Crystal  System  Theory  Remark  Electric quadrupole coupling constant C_Q of the O-17 nucleus [MHz]  EFG asymmetry parameter η
amorphous InGaZnO4  O atom (bonded to 1 In and 2 Ga; 2.72 Å from the defect) at an O vacancy holding two H (charge +2; as one H on metal and a hydroxyl; the missing O was bonded to 2 In, 1 Ga and 1 Zn; nearest metals Ga at 2.0 Å, In at 2.2 Å, Zn at 2.5 Å, In at 2.5 Å and Zn at 3.2 Å)  r²SCAN  such values missed their lab check; a learned potential made the glass  5.30  0.23